Computed values

At the HSE06 level, a Si dangling bond (backed by three O) with added NH2 near the interface of SiO2 on Si0.5Ge0.5(001) strained to Si (3.2 Å into the amorphous SiO2 from interface 2) (remark: one site in one model; the site was built around H, so may be tight; a lower structure may be missing; its depth differs with its charge; not checked against measurements) shows a binding energy (positive if bound) relative to a free NH2 radical (charge 0 before and after) of 4.98 eV, a binding energy (positive if bound) relative to a free NH2 radical (Fermi level at the VBM of Si0.5Ge0.5) of 4.98 eV, a binding energy (positive if bound) relative to a free NH2 radical (Fermi level at mid-gap of Si0.5Ge0.5) of 4.98 eV and a binding energy (positive if bound) relative to a free NH2 radical (Fermi level at the CBM of Si0.5Ge0.5) of 4.98 eV.